etch reaction of Ge(GeH3)(OH)2-GeH3 with N(CH3)4⁺/OH⁻ (germanium cluster model, Ge-Ge bond breaking, aqueous), 3 additional explicit water molecules, 1 M preassociated etchant, associative pathway
functional: ωB97M-V/SMD//B3LYP-D4
remark: this method missed its lab check
electronic energy of the reactant complex relative to the isolated reactants: -66.9 kJ mol⁻¹
electronic energy ΔE of the first TS (formation of the germanium-oxygen bond) with the isolated reactants as zero: -35.8 kJ mol⁻¹
electronic energy of adduct IM1 with respect to the separated reactants: -54.9 kJ mol⁻¹
E_el(TS2, Ge–Ge breaking) − E_el(separated reactants): -23.1 kJ mol⁻¹
electronic energy of the bond-cleaved second intermediate (new substituent at the center) measured from the reactants at infinite separation: -32.0 kJ mol⁻¹
electronic energy of the hydrogen-transfer transition state (TS3) referenced to the infinitely separated reactants: 6.4 kJ mol⁻¹

hcp Ru(10-10) with an ordered adlayer of one H atom per primitive surface cell, cut with its top layer 0.78 Å above the next, primitive surface cell
functional: PBEsol + Boltzmann transport
remark: the same calculation in r2SCAN missed its lab check; the layer's order was imposed; the layer has no moiré or disorder to scatter from
1 − p, with p the Fuchs specularity parameter (0 for specular reflection): 0.344
direction-averaged (ρ − ρ_bulk)·d per surface of a thick film: 2.34 μΩ cm nm
surface-scattering contribution to the resistivity–thickness product per surface, thick-film limit, current along [1-210]: 2.58 μΩ cm nm
surface-scattering contribution to the resistivity–thickness product per surface, thick-film limit, current along [0001]: 2.09 μΩ cm nm

surface-hydroxylated m-HfO2(001) having 7.6 bridging hydroxyls (OH) per nm² and then taking up 5.7 HCl/nm², 1.05 nm² supercell
functional: r²SCAN+rVV10
remark: a rebuilt layer, which a real surface needn't reach
number of broken back bonds per cell: 2

pristine NiSi(010) in the Pnma setting with b as the smallest lattice parameter, surface Si atom (bonded to 4 Ni and Si, and to Cl of the adsorbate; 0.1 Å above the adsorbate-free surface's top heavy atom) beside reacted SiMeCl3 (split into CH3Cl2Si (on Ni and Si) and Cl (on Si)), areal coverage of 0.89 per square nanometer
functional: PBEsol ΔSCF on r²SCAN+rVV10 geometries
remark: its lab check passed, but had no case like this; the thin slab distorts; the surface is metastable, as it has a lower form; other products may be lower
BE(Si 2p3/2) relative to the Fermi edge with single-line experimental calibration: 100.03 eV
ΔBE(Si 2p3/2) vs. the substrate peak: 0.26 eV

ScBr3 + BH3 → ScHBr2 + BH2Br (gas-phase ligand exchange)
functional: ωB97X-D3(BJ)
entropy change of the reaction at 298 K and 1 bar: 29.5 J/(mol K)
zero-point energy difference (products minus reactants): -3.8 kJ mol⁻¹

aqueous-phase OH⁻-induced Zn–O cleavage of Zn(OH)(H2O)2–OGa(OH)2(H2O) (a cluster representing an oxide of In, Ga, Zn or Sn, such as IGZO or ITO), explicit solvation by 3 extra waters, 1 molar etchant, hydrolytic mechanism
functional: LC-ωPBE-D3(BJ)/SMD//B3LYP-D4
remark: this method missed its lab check; includes the metal's uptake of water; the metal may hold too few waters; forms with a further bridge, which can be much lower, were left out
Gibbs free energy of association of the separated reactants into the reactant complex at 25 °C: -23.7 kJ mol⁻¹
ΔG(separated reactants → TS) at 25 °C for Zn–O rupture: 4.7 kJ mol⁻¹
product-complex free energy at 25 °C, referenced to the free reactants: -14.9 kJ mol⁻¹

O adatom on Si-terminated tetragonal WSi2(112)
functional: rev-vdW-DF2
remark: the surface itself rearranges
net adsorbate charge (Bader partitioning of the electron density): -1.62 e
adsorbate-induced work function change, one adsorbate per 1.24 nm²: 0.02 eV
upper end of the adsorbate's harmonic vibrational spectrum: 580 cm-1

C2/m β-Ga2O3 with 5.56% F-for-O substitution (3.2×10²¹ dopants per cm³), dopants: neutral and periodic, site neighbors: 3 Ga (1 tetrahedral), lattice: undoped r2SCAN, site symmetry: m, SOC: off
functional: LAK on r²SCAN geometries
remark: not checked against measurements; another form is close in energy, and other methods may prefer it
Fermi level relative to the conduction band minimum of the undoped host at the same electron concentration with a jellium background: 1.889 eV

amorphous oxide with a metal composition of In:Ga:Zn = 4:2:3, O atom (bonded to 4 In; 2.74 Å from the defect) at an O vacancy holding one H (charge +1; as H on metal; the missing O was bonded to 3 In and 1 Zn; nearest metals In at 1.9 Å, Zn at 2.0 Å, In at 2.5 Å, In at 3.1 Å and Zn at 3.5 Å)
functional: LAK on r²SCAN geometries
remark: such values missed their lab check; a learned potential made the glass
¹⁷O QCC (C_Q): -2.20 MHz

lithium copper silicide (LiCu2Si) in No. 225, DFT-r2SCAN optimised crystal structure
functional: HSE06
ballistic-limit conductance per cross-sectional area, current crossing the (001) plane: 0.816 ×10¹⁵ S/m²
ballistic-limit conductance per cross-sectional area, current crossing the (110) plane: 0.814 ×10¹⁵ S/m²
ballistic-limit conductance per cross-sectional area, current crossing the (111) plane: 0.840 ×10¹⁵ S/m²

rutile TiO2 with 1 Al for Ti and 1 interstitial H in 8 formula units, lowest arrangement found, (101) film clamped to the lattice of RuO2, space group P1, the ideal rutile cell's axes
functional: r²SCAN+rVV10
remark: this method missed its lab check; for one orientation of the dopants; r2SCAN+rVV10 missed a lab check of how strain shifts anatase's soft mode; undoped rutile TiO2 comes out much too soft
soft-mode frequency (E ∥ a): 58 cm-1
frequency of the soft mode polarized along b: 58 cm-1
ω_soft (E ∥ c): 110 cm-1
fractional soft-mode contribution to ε_ion along a: 0.25
soft-mode fraction of the ionic dielectric tensor component ε_ion,bb: 0.19
fraction of the c-axis ionic permittivity due to the soft mode: 0.12

single gas-phase pair of neutral Al and Bi atoms, for the lowest-energy unrestricted determinant found
functional: scalar-relativistic r²SCAN
twice the total spin projection (2S_z) at 0.25 Å: 2
twice the total spin projection (2S_z) at 0.3 Å: 2
twice the total spin projection (2S_z) at 0.35 Å: 2
twice the total spin projection (2S_z) at 0.4 Å: 2
twice the total spin projection (2S_z) at 0.45 Å: 2
twice the total spin projection (2S_z) at 0.5 Å: 2

a-SiO2 surface at a coverage of 4.1 OH/nm², band of the rock of CH2 bonded to C and N (mixed with the rock of CH3 bonded to C; 2 modes per cell) at the reacting site after the step O-H* + O-Hf(NEtMe)3* → (O)2Hf(NEtMe)2* + HNEtMe (earlier: Hf(NEtMe)4 binds at O-H and loses NEtMe as HNEtMe), 1.5 nm² surface cell
functional: rev-vdW-DF2
remark: such values missed their lab check in r2SCAN+rVV10; one small patch, and a learned potential made the glass; the product may have lower forms
intensity-weighted mean harmonic frequency: 777 cm-1

the gas-phase ion-pair formation e⁻ + P(iPr)Cl2 → PCl2⁻ + iPr⁺ + e⁻
functional: CCSD(T)//ωB97X-D3(BJ)
remark: not checked against measurements
thermodynamic threshold energy at 0 K: 8.65 eV

Rh in Fm-3m, O-O pair (interstitial O), 108-site supercell, 3.21 Å apart, sharing no host neighbours, each O beside 4 Rh
functional: RPBE on rescaled r²SCAN geometries
remark: not checked against measurements; the interaction reaches far, so further shells and periodic images may matter
binding energy E_b (positive values indicate an attractive interaction): 0.298 eV

ZB Al0.67Sc0.33N containing titanium dopants on 6.25% of cation sites and compensating cation vacancies at a site fraction of 2.08%, relaxed lattice parameters and positions (zero stress), one Al28Sc16Ti3N48 SQS, no configurational averaging
functional: r²SCAN+rVV10
Al effective coordination number: 4.0
mean bond distance of Al to its bonded neighbours: 1.910 angstrom
Sc effective coordination number: 4.0
mean bond distance of Sc to its bonded neighbours: 2.074 angstrom
Ti effective coordination number: 3.9
mean bond distance of Ti to its bonded neighbours: 1.912 angstrom

an isolated pair of neutral Ti and Ir atoms, lowest electronic state found, relative to the separate atoms
functional: scalar-relativistic r²SCAN
remark: not checked against measurements
interatomic potential energy U(r) at r = 0.3 Å: 9491.5 eV
interatomic potential energy U(r) at r = 0.35 Å: 6347.1 eV
interatomic potential energy U(r) at r = 0.4 Å: 4340.7 eV
interatomic potential energy U(r) at r = 0.45 Å: 3041.8 eV
interatomic potential energy U(r) at r = 0.5 Å: 2189.5 eV
interatomic potential energy U(r) at r = 0.6 Å: 1204.9 eV

dissociation of adsorbed ScHI2 into adsorbed ScI2 and H on the Al/Sc-terminated Al3Sc(111) surface
functional: rev-vdW-DF2
remark: this method puts whole depositions too far uphill
reaction energy with each species adsorbed separately: -0.06 eV

chlorine interstitial (Cl_i) in amorphous In-Ga oxide with In:Ga = 1:2, site that at charge -1 holds Cl as chloride bridging one Ga cation at 2.38 Å and two In cations at 2.55 and 2.75 Å, Fermi energy at the conduction band bottom, half of one Cl2 molecule as reference
functional: HISS
remark: a learned potential made the glass; not checked against measurements; one site in one model; includes a lasting rearrangement of the glass
formation energy of the defect in the -1 charge state: -0.93 eV

bare (110) face of molybdenum, reaction MoO2Cl2 → MoO2Cl2* (between the inhibitors) at a full inhibitor layer of C6H6 (bound by C6H6 → C6H5* + ½ H2; 2.6 per nm²), surface cell area 1.54 nm²
functional: optB88-vdW//r²SCAN+rVV10
remark: not checked against measurements; the inhibitors move aside, over an unknown barrier; the top may be a constrained point on the way into the layer
transition-state energy relative to the separated reactants: -0.93 eV
E_a from the adsorbed state: 0.54 eV

model native oxide of Cu: Cu2O(100), bridging OH coverage 5.6 per nm², reaction O-H* + HfCl4 → O-HfCl3* + HCl at a full inhibitor layer of butanethiol (bound by BuSH + OH* → C4H9S* + H2O; 5.6 per nm²), less one molecule per cell,, surface cell area 1.43 nm², p = 10 Pa
functional: transition-state theory on HSE06-D3(BJ)//r²SCAN+rVV10
remark: not checked against measurements; with estimated vibrations
Arrhenius activation energy of the surface reaction starting from the adsorbed state at 250 °C: 0.75 eV
log10 of the forward rate constant from the adsorbed state (s⁻¹) at 250 °C: 4.9
decadic logarithm of the reverse reaction rate constant, k in s⁻¹, at 250 °C: 12.1
log10 of the reactive sticking probability at 250 °C: -7.9

amorphous SiOₓ with x = 1.75 (modelled as Si40O70), reaction Si-O + NH3 → Si-NH2 + H-O of one molecule with one Si-O bond, at one 1.63 Å bond picked as typical, with the attacked Si bonded to 3 O and 1 Si, and the leaving O to 2 Si at an angle of 147° to the bond
functional: PBE0-D3(BJ) on r²SCAN+rVV10 geometries
remark: barely checked against measurements; the glass is a bond-switching model; other bonds change too; probably about 0.2 eV too low, to judge by coupled cluster on molecules; includes the molecule's move from another atom, where it may react more easily; the attacked bond doesn't fully break
reaction barrier measured from the molecule's most stable state beside the bond: 2.03 eV

I⁻ formation from gaseous CoI2 by electron-induced ion-pair dissociation, leaving CoI⁺
functional: CCSD(T)//ωB97X-D3(BJ)
remark: not checked against measurements
thermodynamic threshold energy at 0 K: 8.31 eV

CoSi in P213, free-standing 0.66 nm thick (100) film, 12 atomic layers, both faces Co/Si-terminated and cut 0.87 Å above the next Co/Si layer
functional: RPBE on rescaled r²SCAN geometries
remark: not checked against measurements
per-atom excess energy E_exc vs. bulk (0 K): 0.356 eV atom⁻¹
excess energy per unit nominal surface area at 0 K: 1.72 J m⁻²